DFT results

A Ti-on-Pd substitution in cubic palladium diselenide (Pa-3) (substituted fraction x = 1/8) was studied in r²SCAN, where its length of lattice vector a equals 6.232 Å, its average distance from the dopant site to its 6 nearest neighbors equals 2.565 Å and its ΔV/V (per-atom volumes) equals -0.235 %. Ti2Ru (Cmcm) was studied in r²SCAN, where its length of lattice vector a equals 3.093 Å, its lattice parameter b equals 13.30 Å, its c-axis length equals 4.431 Å, its calculated density equals 7.171 g/cm3, its average distance from each atom to its closest neighbor equals 2.600 Å and its minimum interatomic distance equals 2.580 Å. A Sb-on-Se substitution in a sheet of ZrSn2Se6 (substituted fraction x = 1/24) was studied in r²SCAN, where its length of lattice vector a equals 6.756 Å, its vertical height h between the lowest and highest atoms equals 4.013 Å and its per-atom area change ΔA/A_0 equals 2.320 %. monoclinic PbSn2ZnSe4 (P2/m) was studied in r²SCAN, where its length of lattice vector a equals 7.265 Å, its lattice parameter b equals 4.176 Å, its c-axis length equals 7.179 Å, its calculated density equals 6.668 g/cm3, its average distance from each atom to its closest neighbor equals 2.872 Å and its mean interatomic distance between zinc and its 6 nearest neighbouring atoms equals 2.817 Å. tetragonal Co3Pd (I4/mmm) was studied in r²SCAN, where its length of lattice vector a equals 3.656 Å and its c-axis length equals 7.197 Å. Within r²SCAN, a Hf-on-Bi substitution in trigonal SrBi2O6 (P-31m) (substituted fraction x = 1/6) is found to have a length of lattice vector a of 5.583 Å, a c-axis length of 5.308 Å and a ΔV/V (per-atom volumes) of -0.655 %. Within r²SCAN, KBe2BO3F2 (R32) is found to have a length of lattice vector a of 4.430 Å and a c-axis length of 18.42 Å. Experiment gives it a = 4.427, c = 18.744 Å. Within r²SCAN, monoclinic In6GaAlN8 (Cm) is found to have a length of lattice vector a of 12.68 Å, a lattice parameter b of 3.427 Å and a c-axis length of 11.95 Å. Within r²SCAN, tetragonal CaRhGa3 (I4mm) is found to have a length of lattice vector a of 4.227 Å and a c-axis length of 10.66 Å. A Se-on-As substitution (site 1 of 2) in trigonal Al3PAsSb (P3m1) (substituted fraction x = 1/8) was studied in r²SCAN, where its length of lattice vector a equals 4.089 Å, its c-axis length equals 19.99 Å, its average distance from the dopant site to its 4 nearest neighbors equals 2.570 Å and its ΔV/V (per-atom volumes) equals 0.014 %. A Pb-on-In substitution in trigonal InGa2AlP4 (P3m1) (substituted fraction x = 1/4) was studied in r²SCAN, where its length of lattice vector a equals 3.930 Å, its c-axis length equals 13.10 Å, its average distance from the dopant site to its 4 nearest neighbors equals 2.640 Å and its ΔV/V (per-atom volumes) equals 1.170 %. Within r²SCAN, an Y-on-Hf substitution (next to 9 Hf, 1 Mo and 4 Pd) in tetragonal Hf4MoPd (P4/mmm) (substituted fraction x = 1/16) is found to have a length of lattice vector a of 3.365 Å, a c-axis length of 10.38 Å, an average distance from the dopant site to its 14 nearest neighbors of 3.215 Å and a ΔV/V (per-atom volumes) of 1.746 %. An I-on-Cl substitution in rhombohedral Tl2InTiCl6 (R-3) (substituted fraction x = 1/18) was studied in r²SCAN, where its length of lattice vector a equals 7.938 Å, its c-axis length equals 16.70 Å, its mean nearest-neighbor distance d_NN of the dopant site equals 2.940 Å and its ΔV/V (per-atom volumes) equals 3.087 %. A Br-on-Se substitution (site 2 of 2) in trigonal Pb3SSeTe (P3m1) (substituted fraction x = 1/6) was studied in r²SCAN, where its length of lattice vector a equals 4.442 Å, its c-axis length equals 21.38 Å, its average distance from the dopant site to its 6 nearest neighbors equals 3.274 Å and its ΔV/V (per-atom volumes) equals 0.908 %. ScRh6As4 (P-6m2) was studied in r²SCAN, where its length of lattice vector a equals 7.208 Å and its c-axis length equals 3.721 Å. Within r²SCAN, tetragonal MgMo2Si2 (P4/mbm) is found to have a length of lattice vector a of 6.606 Å, a c-axis length of 3.323 Å, a calculated density of 6.238 g/cm3, an average distance from each atom to its closest neighbor of 2.493 Å and a minimum interatomic distance of 2.400 Å. Within r²SCAN, orthorhombic Ba4Zn3Al (Pmm2) is found to have a length of lattice vector a of 4.662 Å, a lattice parameter b of 5.420 Å, a c-axis length of 11.17 Å, a calculated density of 4.543 g/cm3, an average distance from each atom to its closest neighbor of 2.954 Å and a mean interatomic distance between zinc and its 2 nearest neighbouring atoms of 2.489 Å. Within r²SCAN, a Ga-on-Si substitution in cubic TiOsRuSi (F-43m) (substituted fraction x = 1/8) is found to have a length of lattice vector a of 6.002 Å, an average distance from the dopant site to its 8 nearest neighbors of 2.633 Å and a ΔV/V (per-atom volumes) of 0.600 %. An As-on-S substitution in tetragonal UPS (P4/nmm) (substituted fraction x = 1/8) was studied in GGA-PBEsol, where its length of lattice vector a equals 3.734 Å, its c-axis length equals 7.737 Å, its average distance from the dopant site to its 5 nearest neighbors equals 2.780 Å and its ΔV/V (per-atom volumes) equals 0.883 %. Within r²SCAN, a Zr-on-Y substitution (next to 12 Si) in hexagonal Y2PtSi3 (P6/mmm) (substituted fraction x = 1/8) is found to have a length of lattice vector a of 8.076 Å, a c-axis length of 4.068 Å, an average distance from the dopant site to its 12 nearest neighbors of 3.061 Å and a ΔV/V (per-atom volumes) of -1.740 %. A Cl-on-Br substitution (site 2 of 2) in rhombohedral Tl2InBiBr6 (R3) (substituted fraction x = 1/18) was studied in r²SCAN, where its length of lattice vector a equals 8.101 Å, its c-axis length equals 20.55 Å, its average distance from the dopant site to its 4 nearest neighbors equals 3.086 Å and its ΔV/V (per-atom volumes) equals -0.810 %. Within r²SCAN, V7Co (Im-3m) is found to have a length of lattice vector a of 5.877 Å. Within r2SCAN+D3(BJ), YClBr2 (C2/m) is found to have a length of lattice vector a of 7.122 Å, a lattice parameter b of 11.94 Å, a c-axis length of 6.733 Å, a calculated density of 3.506 g/cm3, an average distance from each atom to its closest neighbor of 2.718 Å and a β (conventional cell) of 110.0 deg. Within r²SCAN, monoclinic Ti2IrGe2 (C2/m) is found to have a length of lattice vector a of 9.647 Å, a lattice parameter b of 3.918 Å and a c-axis length of 9.426 Å. Within GGA-PBEsol, a Mn-on-Fe substitution in L12 Fe3Pt (substituted fraction x = 1/24) is found to have a length of lattice vector a of 3.676 Å, an average distance from the dopant site to its 12 nearest neighbors of 2.626 Å and a ΔV/V (per-atom volumes) of 0.261 %. Within r²SCAN, tetragonal La4Hf3 (I4/mmm) is found to have a length of lattice vector a of 3.331 Å, a c-axis length of 37.75 Å, a calculated density of 8.653 g/cm3, an average distance from each atom to its closest neighbor of 3.260 Å and a mean interatomic distance between lanthanum and its 12 nearest neighbouring atoms of 3.620 Å. Zr substituting for Ti in L12 TiIr3 (Pm-3m) (1 in 8) was studied in r²SCAN, where its length of lattice vector a equals 3.865 Å, its average distance from the dopant site to its 12 nearest neighbors equals 2.777 Å and its ΔV/V (per-atom volumes) equals 1.077 %. Within GGA-PBEsol, a Zn-on-Ga substitution in α-gallium oxide (substituted fraction x = 1/16) is found to have a length of lattice vector a of 5.013 Å, a c-axis length of 13.48 Å, an average distance from the dopant site to its 6 nearest neighbors of 2.067 Å and a ΔV/V (per-atom volumes) of 0.455 %. Within r²SCAN, Pb substituting for In (6-fold site) in Pd2In3 (P-3m1) (3.7% Pb) (remark: doubtful: the k-mesh, or the interpolation on it, may be too coarse) is found to have a length of lattice vector a of 4.582 Å and a c-axis length of 5.530 Å. A Hg-on-Au substitution in tetragonal Sr2Pt3AuSi4 (P-4m2) (substituted fraction x = 1/4) was studied in r²SCAN, where its length of lattice vector a equals 4.343 Å, its c-axis length equals 9.954 Å, its average distance from the dopant site to its 4 nearest neighbors equals 2.623 Å and its ΔV/V (per-atom volumes) equals 0.558 %. Within HSE, an O-on-F substitution (site 2 of 3) in orthorhombic CsY2F7 (Cmmm) (substituted fraction x = 1/21) is found to have a length of lattice vector a of 7.011 Å, a lattice parameter b of 11.60 Å, a c-axis length of 4.425 Å, an average distance from the dopant site to its 2 nearest neighbors of 2.276 Å and a ΔV/V (per-atom volumes) of 0.570 %. F substituting for O (site 1 of 2) in Ba3MoO6 (R-3) (1 in 24) was studied in HSE, where its length of lattice vector a equals 10.28 Å, its c-axis length equals 12.04 Å, its mean nearest-neighbor distance d_NN of the dopant site equals 2.491 Å and its ΔV/V (per-atom volumes) equals 0.791 %.